First-principles data

Q: What does r2SCAN meta-GGA give for Sc$_{4}$CoZn$_{3}$ (P4/mmm)?
A: The plasma energy is 3.69 eV, the v$_{F}$,rms is 4.00 ×10⁵ m/s, the ρλ is 15.3 ×10⁻¹⁶ Ω m², the ħω_p,min is 2.40 eV, the maximum plasma energy ħω_p is 4.19 eV and the figure of merit ρλ along the optimal transport axis is 12.4 ×10⁻¹⁶ Ω m².

Task: estimate the r2SCAN meta-GGA result for MnFe$_{2}$Zn (P4/mmm).
Answer: plasma energy 5.94 eV, v$_{F}$,rms 5.32 ×10⁵ m/s, ρλ 9.28 ×10⁻¹⁶ Ω m², ħω_p,min 5.65 eV, maximum plasma energy ħω_p 6.07 eV and figure of merit ρλ along the optimal transport axis 8.39 ×10⁻¹⁶ Ω m²

Task: estimate the r2SCAN meta-GGA result for Fe$_{4}$Pd$_{5}$ (P6$_{3}$/mcm).
Answer: plasma energy 4.61 eV, v$_{F}$,rms 4.09 ×10⁵ m/s, ρλ 13.2 ×10⁻¹⁶ Ω m², ħω_p,min 4.34 eV, maximum plasma energy ħω_p 5.10 eV and figure of merit ρλ along the optimal transport axis 9.33 ×10⁻¹⁶ Ω m²

Q: What does r2SCAN meta-GGA give for YFe$_{3}$ (P6$_{3}$/mmc)?
A: The plasma energy is 2.68 eV, the v$_{F}$,rms is 2.99 ×10⁵ m/s, the ρλ is 27.1 ×10⁻¹⁶ Ω m², the ħω_p,min is 2.39 eV, the maximum plasma energy ħω_p is 2.81 eV and the figure of merit ρλ along the optimal transport axis is 26.5 ×10⁻¹⁶ Ω m².

Q: What does r2SCAN meta-GGA give for Zr2VPt9 (P4/mmm)?
A: The plasma energy is 2.87 eV, the v$_{F}$,rms is 3.64 ×10⁵ m/s, the ρλ is 25.9 ×10⁻¹⁶ Ω m², the ħω_p,min is 2.42 eV, the maximum plasma energy ħω_p is 3.08 eV and the figure of merit ρλ along the optimal transport axis is 23.3 ×10⁻¹⁶ Ω m².

Task: estimate the r2SCAN meta-GGA result for Y$_{5}$Pd$_{2}$Al (I4/mcm).
Answer: plasma energy 2.13 eV, v$_{F}$,rms 2.14 ×10⁵ m/s, ρλ 25.9 ×10⁻¹⁶ Ω m², ħω_p,min 2.07 eV, maximum plasma energy ħω_p 2.25 eV and figure of merit ρλ along the optimal transport axis 24.0 ×10⁻¹⁶ Ω m²

Task: estimate the r2SCAN meta-GGA result for Ti5CrIr4 (P4/mmm).
Answer: plasma energy 4.19 eV, v$_{F}$,rms 3.42 ×10⁵ m/s, ρλ 10.0 ×10⁻¹⁶ Ω m², ħω_p,min 1.58 eV, maximum plasma energy ħω_p 5.01 eV and figure of merit ρλ along the optimal transport axis 7.08 ×10⁻¹⁶ Ω m²

Task: estimate the r²SCAN+rVV10 result for Ba$_{5}$La$_{3}$Te$_{8}$ (R$\bar{3}$m).
Answer: plasma energy 3.13 eV, v$_{F}$,rms 5.96 ×10⁵ m/s, ρλ 30.9 ×10⁻¹⁶ Ω m², ħω_p,min 3.09 eV, maximum plasma energy ħω_p 3.15 eV and figure of merit ρλ along the optimal transport axis 30.8 ×10⁻¹⁶ Ω m²

Q: What does r2SCAN meta-GGA give for CoSnSb (Pmn21)?
A: The plasma energy is 3.28 eV, the v$_{F}$,rms is 4.39 ×10⁵ m/s, the ρλ is 21.3 ×10⁻¹⁶ Ω m², the ħω_p,min is 2.88 eV, the maximum plasma energy ħω_p is 3.97 eV and the figure of merit ρλ along the optimal transport axis is 15.5 ×10⁻¹⁶ Ω m².

Task: estimate the r2SCAN meta-GGA result for MoPd$_{14}$Cu (P4/mmm).
Answer: plasma energy 3.49 eV, v$_{F}$,rms 2.70 ×10⁵ m/s, ρλ 13.2 ×10⁻¹⁶ Ω m², ħω_p,min 2.81 eV, maximum plasma energy ħω_p 3.78 eV and figure of merit ρλ along the optimal transport axis 12.0 ×10⁻¹⁶ Ω m²

Task: estimate the r2SCAN meta-GGA result for FeRhF (P2/m).
Answer: plasma energy 3.43 eV, v$_{F}$,rms 3.22 ×10⁵ m/s, ρλ 17.3 ×10⁻¹⁶ Ω m², ħω_p,min 0.62 eV, maximum plasma energy ħω_p 4.30 eV and figure of merit ρλ along the optimal transport axis 10.4 ×10⁻¹⁶ Ω m²

Task: estimate the r2SCAN meta-GGA result for Zr$_{2}$Fe$_{3}$Rh (P6$_{3}$/mmc).
Answer: plasma energy 2.60 eV, v$_{F}$,rms 2.38 ×10⁵ m/s, ρλ 18.6 ×10⁻¹⁶ Ω m², ħω_p,min 2.56 eV, maximum plasma energy ħω_p 2.62 eV and figure of merit ρλ along the optimal transport axis 18.1 ×10⁻¹⁶ Ω m²

Task: estimate the r2SCAN meta-GGA result for Y6Rh2In (Immm).
Answer: plasma energy 1.50 eV, v$_{F}$,rms 1.79 ×10⁵ m/s, ρλ 43.2 ×10⁻¹⁶ Ω m², ħω_p,min 1.30 eV, maximum plasma energy ħω_p 1.75 eV and figure of merit ρλ along the optimal transport axis 31.2 ×10⁻¹⁶ Ω m²

Task: estimate the r2SCAN meta-GGA result for Ni4Pt2Ge (P1).
Answer: plasma energy 3.11 eV, v$_{F}$,rms 2.22 ×10⁵ m/s, ρλ 15.3 ×10⁻¹⁶ Ω m², ħω_p,min 2.98 eV, maximum plasma energy ħω_p 3.25 eV and figure of merit ρλ along the optimal transport axis 13.9 ×10⁻¹⁶ Ω m²

Task: estimate the r2SCAN meta-GGA result for La3Au4Ge4 (Immm).
Answer: plasma energy 2.90 eV, v$_{F}$,rms 4.61 ×10⁵ m/s, ρλ 29.1 ×10⁻¹⁶ Ω m², ħω_p,min 2.03 eV, maximum plasma energy ħω_p 3.25 eV and figure of merit ρλ along the optimal transport axis 22.8 ×10⁻¹⁶ Ω m²

Q: What does r2SCAN meta-GGA give for Mg$_{6}$CoSn$_{2}$ (P$\bar{6}$2m)?
A: The plasma energy is 3.48 eV, the v$_{F}$,rms is 4.64 ×10⁵ m/s, the ρλ is 20.5 ×10⁻¹⁶ Ω m², the ħω_p,min is 3.21 eV, the maximum plasma energy ħω_p is 3.95 eV and the figure of merit ρλ along the optimal transport axis is 17.1 ×10⁻¹⁶ Ω m².

Task: estimate the r2SCAN meta-GGA result for Pd$_{2}$CuAl (P4/mmm).
Answer: plasma energy 4.89 eV, v$_{F}$,rms 8.13 ×10⁵ m/s, ρλ 17.6 ×10⁻¹⁶ Ω m², ħω_p,min 4.27 eV, maximum plasma energy ħω_p 5.94 eV and figure of merit ρλ along the optimal transport axis 12.6 ×10⁻¹⁶ Ω m²

Task: estimate the r2SCAN meta-GGA result for NdHg$_{2}$ (P6/mmm).
Answer: plasma energy 5.11 eV, v$_{F}$,rms 6.13 ×10⁵ m/s, ρλ 12.3 ×10⁻¹⁶ Ω m², ħω_p,min 4.46 eV, maximum plasma energy ħω_p 6.21 eV and figure of merit ρλ along the optimal transport axis 7.87 ×10⁻¹⁶ Ω m²

Q: What does r2SCAN meta-GGA give for TiFePt$_{14}$ (P4/mmm)?
A: The plasma energy is 4.70 eV, the v$_{F}$,rms is 3.50 ×10⁵ m/s, the ρλ is 9.12 ×10⁻¹⁶ Ω m², the ħω_p,min is 4.12 eV, the maximum plasma energy ħω_p is 4.96 eV and the figure of merit ρλ along the optimal transport axis is 8.65 ×10⁻¹⁶ Ω m².

Q: What does r2SCAN meta-GGA give for Sc$_{2}$Mg$_{2}$Hf$_{3}$ (Cmmm)?
A: The plasma energy is 2.92 eV, the v$_{F}$,rms is 2.64 ×10⁵ m/s, the ρλ is 18.0 ×10⁻¹⁶ Ω m², the ħω_p,min is 1.98 eV, the maximum plasma energy ħω_p is 3.52 eV and the figure of merit ρλ along the optimal transport axis is 12.7 ×10⁻¹⁶ Ω m².

Q: What does r2SCAN meta-GGA give for HfZr$_{5}$ (P6/mmm)?
A: The plasma energy is 3.75 eV, the v$_{F}$,rms is 4.14 ×10⁵ m/s, the ρλ is 15.2 ×10⁻¹⁶ Ω m², the ħω_p,min is 3.72 eV, the maximum plasma energy ħω_p is 3.81 eV and the figure of merit ρλ along the optimal transport axis is 14.8 ×10⁻¹⁶ Ω m².

Task: estimate the r²SCAN+rVV10 result for Ba$_{2}$MgRh (R3m).
Answer: plasma energy 2.46 eV, v$_{F}$,rms 3.60 ×10⁵ m/s, ρλ 31.5 ×10⁻¹⁶ Ω m², ħω_p,min 2.28 eV, maximum plasma energy ħω_p 2.54 eV and figure of merit ρλ along the optimal transport axis 29.3 ×10⁻¹⁶ Ω m²

Task: estimate the r2SCAN meta-GGA result for Mo$_{2}$Co$_{3}$Rh$_{3}$ (Pm).
Answer: plasma energy 2.80 eV, v$_{F}$,rms 2.45 ×10⁵ m/s, ρλ 17.7 ×10⁻¹⁶ Ω m², ħω_p,min 2.25 eV, maximum plasma energy ħω_p 3.40 eV and figure of merit ρλ along the optimal transport axis 11.8 ×10⁻¹⁶ Ω m²

Q: What does r2SCAN meta-GGA give for Zn13Al16 (I-43m)?
A: The plasma energy is 5.56 eV, the v$_{F}$,rms is 7.46 ×10⁵ m/s and the ρλ is 13.5 ×10⁻¹⁶ Ω m².